Computed values

formula & symmetry & method & formation energy from the elements [eV/atom] \\
\hline
Ca3Pd4 & R-3, no. 148 & r²SCAN & -0.6 \\
CsTlGa2Cl8 & R-3, no. 148 & r²SCAN+rVV10 & -1.6 \\
ZrV6Sn4 & R-3m & r²SCAN & -0.2 \\
CuPtF6 & P-1, no. 2 & r²SCAN & -1.7 \\
Ti2Pd3In & P-3m1, no. 164 & r²SCAN & -0.6 \\
Zr2CSe & R3m & r²SCAN & -1.4 \\
Cu4Te2SeS & I-42m, no. 121 & r²SCAN & -0.2 \\
CuRh3O6 & R3, no. 146 & r²SCAN & -0.8 \\
Mn3Sn2V(PO4)6 & R3, no. 146 & r²SCAN+U & -2.3 \\
Ag2Mn2TaS6 & C2/m, no. 12 & r²SCAN & -0.7 \\
Mg5NiZn4 & P4/mmm & r²SCAN & -0.1 \\
Sc3Cu3Zn8 & Immm, no. 71 & r²SCAN & -0.3 \\